## a single Ag adatom on Al(111) under 3% of biaxial tension
transition-state theory on r2SCAN+rVV10 results
remark: not checked against measurements; the prefactor is assumed, and may be tenfold off
rate constant k_ex(25 °C) per path for exchange with a surface atom: 2900 s⁻¹
rate constant k_ex(100 °C) per path for exchange with a surface atom: 160000 s⁻¹
rate constant k_ex(250 °C) per path for exchange with a surface atom: 1.6e+07 s⁻¹
rate constant k_ex(400 °C) per path for exchange with a surface atom: 2.1e+08 s⁻¹